First-principles data

1. bare Pt(111) substrate, ordered monolayer of the phosphonic acid C8H19O3P (R-PO(OH)2 → RPO3* + H2, R = octyl), 5 molecules per nm², 1 per cell: rev-vdW-DF2 (remark: this kind of calculation missed its lab check) coating thickness t (highest atom of the surface before coating to highest atom of the monolayer, H ignored) 11.5 angstrom